Relaxed structures from a DFT study of Ga on As's site next to interstitial H in GaAs (F-43m)

They can include metastable forms, forms that only their symmetry keeps from distorting, and reference structures, such as a clean host or a free molecule. Many lattices were held, and may come from another functional. Learned potentials proposed many of the starting structures, and made any amorphous part.

A supercell with the defect (31 As, 33 Ga and 1 H atoms, charge -1), relaxed in r2SCAN:
65
Lattice="0 0 -11.3358 11.3362 0 0 0 -11.3362 0" pbc="T T T"
Ga 5.653 -11.312 -11.33
Ga 8.496 -8.474 -11.329
Ga 0.011 -5.651 -11.332
Ga 2.86 -2.753 -11.309
Ga 8.47 -2.83 -11.334
As 1.38 -9.929 -9.932
As 7.091 -9.905 -9.912
As 4.234 -7.095 -9.936
As 9.927 -7.069 -9.907
As 7.067 -4.265 -9.919
As 1.441 -4.234 -9.926
As 4.31 -1.41 -9.86
As 9.87 -1.422 -9.899
Ga 2.84 -11.311 -8.517
Ga 0.009 -8.511 -8.509
Ga 5.66 -8.49 -8.51
Ga 2.814 -5.671 -8.524
Ga 8.502 -5.653 -8.496
Ga 5.697 -2.832 -8.473
Ga 11.33 -2.836 -8.522
Ga 8.486 -0.004 -8.488
As 4.257 -9.905 -7.079
As 9.92 -9.924 -7.086
As 1.425 -7.1 -7.109
As 7.086 -7.082 -7.084
As 4.251 -4.265 -7.102
As 9.926 -4.244 -7.073
As 1.416 -1.409 -7.107
As 7.112 -1.426 -7.059
Ga 0.036 -11.31 -5.669
Ga 2.84 -8.474 -5.673
Ga 8.5 -8.51 -5.67
Ga 5.674 -5.653 -5.667
Ga 11.334 -5.714 -5.705
Ga 2.836 -2.831 -5.7
Ga 5.682 -0.004 -5.685
Ga 8.53 -2.815 -5.64
As 1.456 -9.894 -4.266
As 9.92 -7.104 -4.25
As 1.419 -4.302 -4.32
As 4.271 -1.422 -4.3
As 7.084 -9.923 -4.25
As 4.263 -7.069 -4.243
As 7.097 -4.244 -4.245
As 9.941 -1.376 -4.229
Ga 11.213 -2.997 -2.956
Ga 2.822 -0.055 -2.875
Ga 8.5 -11.309 -2.798
Ga 0.003 -8.525 -2.83
Ga 5.66 -8.51 -2.825
Ga 2.838 -5.651 -2.822
Ga 8.465 -5.714 -2.836
Ga 5.648 -2.836 -2.84
H 1.014 -2.709 -1.819
As 4.238 -9.929 -1.454
As 9.904 -9.894 -1.377
As 1.413 -7.083 -1.42
As 7.061 -7.1 -1.409
As 9.85 -4.303 -1.414
As 4.244 -4.234 -1.392
As 7.063 -1.409 -1.418
Ga 1.558 -1.24 -1.276
Ga 2.819 -8.529 -0.015
Ga 5.646 -5.672 -0.019
Ga 11.296 -0.055 -0.013

A supercell with the defect (31 As, 33 Ga and 1 H atoms, charge -1), relaxed in HSE06:
65
Lattice="0 0 -11.3358 11.3362 0 0 0 -11.3362 0" pbc="T T T"
Ga 5.653 -11.315 -11.331
Ga 8.493 -8.472 -11.331
Ga 0.01 -5.654 -11.332
Ga 2.862 -2.754 -11.309
Ga 8.47 -2.833 -11.333
As 1.38 -9.928 -9.929
As 7.09 -9.906 -9.915
As 4.235 -7.098 -9.935
As 9.926 -7.071 -9.908
As 7.067 -4.266 -9.918
As 1.441 -4.235 -9.928
As 4.311 -1.411 -9.858
As 9.868 -1.423 -9.897
Ga 2.839 -11.315 -8.516
Ga 0.007 -8.51 -8.507
Ga 5.661 -8.494 -8.509
Ga 2.816 -5.671 -8.525
Ga 8.502 -5.656 -8.496
Ga 5.699 -2.832 -8.469
Ga 11.331 -2.838 -8.522
Ga 8.485 -0.003 -8.488
As 4.255 -9.905 -7.079
As 9.919 -9.923 -7.085
As 1.423 -7.096 -7.111
As 7.085 -7.084 -7.084
As 4.251 -4.266 -7.102
As 9.924 -4.244 -7.075
As 1.415 -1.411 -7.106
As 7.112 -1.424 -7.057
Ga 0.036 -11.311 -5.67
Ga 2.839 -8.471 -5.677
Ga 8.502 -8.508 -5.668
Ga 5.673 -5.656 -5.667
Ga 11.334 -5.71 -5.704
Ga 2.836 -2.833 -5.699
Ga 5.681 -0.002 -5.684
Ga 8.532 -2.815 -5.639
As 1.453 -9.888 -4.271
As 7.085 -9.923 -4.25
As 1.419 -4.302 -4.319
As 4.272 -1.423 -4.302
As 4.262 -7.071 -4.244
As 9.919 -7.1 -4.249
As 7.095 -4.243 -4.247
As 9.942 -1.376 -4.228
Ga 11.22 -2.99 -2.95
Ga 2.825 -0.047 -2.884
Ga 8.5 -11.311 -2.797
Ga 0.002 -8.523 -2.831
Ga 5.662 -8.51 -2.826
Ga 2.838 -5.653 -2.823
Ga 8.464 -5.709 -2.836
Ga 5.648 -2.837 -2.839
H 1.03 -2.731 -1.808
As 4.24 -9.928 -1.454
As 9.9 -9.89 -1.38
As 1.413 -7.084 -1.42
As 7.059 -7.096 -1.41
As 9.851 -4.301 -1.415
As 4.245 -4.236 -1.393
As 7.064 -1.411 -1.418
Ga 1.553 -1.235 -1.283
Ga 2.82 -8.531 -0.014
Ga 5.646 -5.672 -0.017
Ga 11.288 -0.049 -0.008

A supercell with the defect (31 As, 33 Ga and 1 H atoms, charge -1), relaxed in PBEsol:
65
Lattice="0 0 -11.3358 11.3362 0 0 0 -11.3362 0" pbc="T T T"
Ga 5.653 -11.306 -11.333
Ga 8.498 -8.469 -11.33
Ga 0.006 -5.646 -11.333
Ga 2.855 -2.738 -11.315
As 1.373 -9.933 -9.94
As 7.093 -9.903 -9.915
As 4.23 -7.1 -9.94
As 9.927 -7.066 -9.906
As 7.061 -4.267 -9.921
As 1.443 -4.227 -9.933
As 4.307 -1.401 -9.863
As 9.862 -1.428 -9.896
Ga 2.837 -11.306 -8.517
Ga 0.006 -8.512 -8.51
Ga 5.659 -8.493 -8.51
Ga 2.812 -5.672 -8.53
Ga 8.5 -5.652 -8.496
Ga 5.695 -2.83 -8.476
Ga 11.33 -2.838 -8.52
Ga 8.483 -0.003 -8.486
As 4.254 -9.903 -7.077
As 9.92 -9.924 -7.084
As 1.423 -7.099 -7.112
As 7.085 -7.083 -7.085
As 4.249 -4.266 -7.109
As 9.923 -4.243 -7.072
As 1.413 -1.406 -7.109
As 7.113 -1.429 -7.057
Ga 0.038 -11.308 -5.665
Ga 2.839 -8.469 -5.672
Ga 8.501 -8.507 -5.669
Ga 5.674 -5.652 -5.67
Ga 11.334 -5.711 -5.705
Ga 2.835 -2.833 -5.708
Ga 5.684 -0.002 -5.687
Ga 8.537 -2.812 -5.633
As 1.462 -9.895 -4.261
As 1.417 -4.294 -4.321
As 4.274 -1.428 -4.308
As 7.086 -9.924 -4.25
As 4.264 -7.066 -4.243
As 9.921 -7.103 -4.249
As 7.098 -4.242 -4.247
As 9.951 -1.376 -4.22
Ga 11.246 -2.971 -2.925
Ga 2.828 -0.067 -2.884
Ga 8.505 -11.308 -2.796
Ga 0.004 -8.526 -2.83
Ga 5.66 -8.512 -2.828
Ga 8.465 -5.711 -2.837
Ga 2.837 -5.646 -2.828
Ga 5.649 -2.838 -2.84
H 1.085 -2.796 -1.748
As 4.23 -9.932 -1.46
As 9.909 -9.895 -1.373
As 1.408 -7.075 -1.426
As 7.058 -7.099 -1.41
As 9.849 -4.294 -1.417
As 4.237 -4.226 -1.392
As 7.061 -1.406 -1.42
Ga 1.531 -1.244 -1.303
Ga 2.812 -8.528 -0.022
Ga 5.639 -5.671 -0.022
Ga 8.463 -2.833 0.001
Ga 11.286 -0.067 -0.007

A supercell with the defect (31 As, 33 Ga and 1 H atoms, charge -1), relaxed in RPBE:
65
Lattice="0 0 -11.3358 11.3362 0 0 0 -11.3362 0" pbc="T T T"
Ga 8.498 -8.458 -11.325
Ga 8.459 -2.834 -11.335
Ga 2.862 -2.719 -11.308
As 1.368 -9.943 -9.949
As 7.093 -9.898 -9.917
As 4.226 -7.105 -9.944
As 9.932 -7.061 -9.902
As 7.059 -4.272 -9.922
As 1.446 -4.22 -9.938
As 4.319 -1.395 -9.851
As 9.857 -1.433 -9.891
Ga 2.835 -11.301 -8.517
Ga 0.006 -8.518 -8.514
Ga 5.658 -8.49 -8.512
Ga 2.81 -5.672 -8.537
Ga 8.501 -5.65 -8.493
Ga 5.701 -2.836 -8.468
Ga 11.332 -2.841 -8.52
Ga 8.479 0.001 -8.486
As 4.253 -9.898 -7.077
As 9.919 -9.924 -7.084
As 1.423 -7.101 -7.117
As 7.085 -7.083 -7.085
As 4.247 -4.272 -7.111
As 9.922 -4.24 -7.069
As 1.414 -1.405 -7.11
As 7.118 -1.431 -7.052
Ga 0.041 -11.304 -5.666
Ga 2.845 -8.458 -5.672
Ga 8.501 -8.506 -5.668
Ga 11.332 -5.714 -5.707
Ga 5.676 -5.65 -5.67
Ga 2.835 -2.834 -5.711
Ga 5.684 0.001 -5.691
Ga 8.548 -2.803 -5.621
As 1.464 -9.889 -4.266
As 7.086 -9.924 -4.251
As 1.418 -4.295 -4.324
As 4.279 -1.434 -4.314
As 4.267 -7.061 -4.238
As 9.922 -7.104 -4.247
As 7.101 -4.24 -4.248
As 9.962 -1.367 -4.207
Ga 11.255 -2.971 -2.915
Ga 2.822 -0.078 -2.9
Ga 8.503 -11.304 -2.792
Ga 0.005 -8.528 -2.829
Ga 5.656 -8.518 -2.828
Ga 8.463 -5.713 -2.838
Ga 2.835 -5.641 -2.826
Ga 5.65 -2.841 -2.838
H 1.101 -2.826 -1.733
As 4.221 -9.943 -1.466
As 9.904 -9.889 -1.37
As 1.408 -7.075 -1.426
As 7.053 -7.1 -1.411
As 9.846 -4.295 -1.416
As 4.232 -4.22 -1.388
As 7.06 -1.406 -1.42
Ga 1.517 -1.253 -1.317
Ga 5.653 -11.301 0.001
Ga 2.808 -8.536 -0.026
Ga 5.633 -5.672 -0.024
Ga 0.008 -5.641 0.001
Ga 11.271 -0.078 -0.012
